{"formula": "cubic Y3InN", "sg": "Pm-3m, #221", "case": "(100) surface plane", "xc": "r2SCAN", "remark": "on the Y2N side of (100), next to Y", "barrier to splitting adsorbed H2 in r2SCAN [eV]": 0.23, "energy of H2's fragments side by side in r2SCAN [eV]": -2.11, "transition-state energy for splitting H2 in r2SCAN [eV]": -0.06}
{"formula": "trigonal AlIr2O6", "sg": "P321, #150", "case": "(10-10) surface plane", "xc": "r2SCAN", "remark": "on (10−10), next to Ir and O", "barrier to splitting adsorbed H2 in r2SCAN [eV]": 0.30, "energy of H2's fragments side by side in r2SCAN [eV]": -1.32, "transition-state energy for splitting H2 in r2SCAN [eV]": -0.27}
{"formula": "YCu4Si2", "sg": "Cmmm", "case": "(010) surface", "xc": "r2SCAN", "remark": "on (010), next to Si and Y", "barrier to splitting adsorbed H2 in r2SCAN [eV]": 0.20, "transition-state energy for splitting H2 in r2SCAN [eV]": 0.00, "energy of H2's fragments side by side in r2SCAN [eV]": -0.39}
{"formula": "orthorhombic NbGe", "sg": "Pnma, #62", "case": "(210) surface plane", "xc": "r2SCAN", "remark": "on (210), next to Nb", "barrier to splitting adsorbed H2 in r2SCAN [eV]": 0.56, "barrier to splitting gaseous H2 in r2SCAN [eV]": 0.267, "energy of H2's fragments side by side in r2SCAN [eV]": 0.16, "transition-state energy for splitting H2 in r2SCAN [eV]": 0.27}
{"formula": "CaHgCd2", "sg": "Cmcm", "case": "(041) surface", "xc": "r2SCAN", "remark": "on (041), next to Ca and Hg", "barrier to splitting adsorbed H2 in r2SCAN [eV]": 0.43, "barrier to splitting gaseous H2 in r2SCAN [eV]": 0.348, "energy of H2's fragments side by side in r2SCAN [eV]": 0.07, "transition-state energy for splitting H2 in r2SCAN [eV]": 0.35}
{"formula": "ErAgAs2", "sg": "P4/nmm", "case": "(102) surface", "xc": "r2SCAN", "remark": "on (102), nearest to As and Er", "barrier to splitting adsorbed H2 in r2SCAN [eV]": 0.71, "barrier to splitting gaseous H2 in r2SCAN [eV]": 0.528, "energy of H2's fragments side by side in r2SCAN [eV]": 0.41, "transition-state energy for splitting H2 in r2SCAN [eV]": 0.53}
{"formula": "Y6Ni2Hg", "sg": "Immm", "case": "(100) surface", "xc": "r2SCAN", "remark": "on (100), next to Y", "barrier to splitting adsorbed H2 in r2SCAN [eV]": 0.10, "transition-state energy for splitting H2 in r2SCAN [eV]": -0.08}
{"formula": "Ti3GeC2", "sg": "P63/mmc", "case": "(10-10) surface", "xc": "r2SCAN", "remark": "on (10−10), next to C and Ti", "barrier to splitting adsorbed H2 in r2SCAN [eV]": 0.56, "barrier to splitting gaseous H2 in r2SCAN [eV]": 0.375, "energy of H2's fragments side by side in r2SCAN [eV]": 0.23, "transition-state energy for splitting H2 in r2SCAN [eV]": 0.38}
{"formula": "AgCuHgGeTe4", "sg": "I-4", "case": "(110) surface", "xc": "r2SCAN", "remark": "on (110), next to Cu", "barrier to splitting adsorbed H2 in r2SCAN [eV]": 0.82, "barrier to splitting gaseous H2 in r2SCAN [eV]": 0.704, "transition-state energy for splitting H2 in r2SCAN [eV]": 0.70}
{"formula": "monoclinic Cu2CdSnSe3S", "sg": "Cm, #8", "case": "(010) surface plane", "xc": "r2SCAN", "remark": "on (010), next to Cu", "barrier to splitting adsorbed H2 in r2SCAN [eV]": 0.81, "barrier to splitting gaseous H2 in r2SCAN [eV]": 0.727, "transition-state energy for splitting H2 in r2SCAN [eV]": 0.73}
{"formula": "rhombohedral Sc4Te2Se", "sg": "R-3m, #166", "case": "(10-17) surface plane", "xc": "r2SCAN", "remark": "on (10−17), next to Sc", "barrier to splitting adsorbed H2 in r2SCAN [eV]": 0.09, "energy of H2's fragments side by side in r2SCAN [eV]": -2.22, "transition-state energy for splitting H2 in r2SCAN [eV]": -0.07}
{"formula": "Mn6FeZnN2", "sg": "P4/mmm", "case": "(001) surface", "xc": "r2SCAN", "remark": "on the MnZn side of (001), next to Mn", "barrier to splitting adsorbed H2 in r2SCAN [eV]": 0.16, "barrier to splitting gaseous H2 in r2SCAN [eV]": 0.09, "transition-state energy for splitting H2 in r2SCAN [eV]": 0.09}
{"formula": "orthorhombic HfTaGe", "sg": "Pnma, #62", "case": "(210) surface plane", "xc": "r2SCAN", "remark": "on (210), next to Ta", "barrier to splitting adsorbed H2 in r2SCAN [eV]": 0.02, "transition-state energy for splitting H2 in r2SCAN [eV]": -0.64}
{"formula": "monoclinic Cu2ZnSiTe3S", "sg": "Cm, #8", "case": "(010) surface plane", "xc": "r2SCAN", "remark": "on (010), next to Cu", "barrier to splitting adsorbed H2 in r2SCAN [eV]": 0.72, "barrier to splitting gaseous H2 in r2SCAN [eV]": 0.639, "transition-state energy for splitting H2 in r2SCAN [eV]": 0.64}
{"formula": "rhombohedral RhCu6", "sg": "R-3m, #166", "case": "(0001) surface plane", "xc": "r2SCAN", "remark": "on (0001), next to Cu", "barrier to splitting adsorbed H2 in r2SCAN [eV]": 0.71, "barrier to splitting gaseous H2 in r2SCAN [eV]": 0.333, "energy of H2's fragments side by side in r2SCAN [eV]": 0.09, "transition-state energy for splitting H2 in r2SCAN [eV]": 0.33}
{"formula": "orthorhombic BaCe2O4", "sg": "Pnma, #62", "case": "(001) surface plane", "xc": "r2SCAN", "remark": "on (001), next to Ba and O", "barrier to splitting adsorbed H2 in r2SCAN [eV]": 0.55, "barrier to splitting gaseous H2 in r2SCAN [eV]": 0.47, "energy of H2's fragments side by side in r2SCAN [eV]": 0.15, "transition-state energy for splitting H2 in r2SCAN [eV]": 0.47}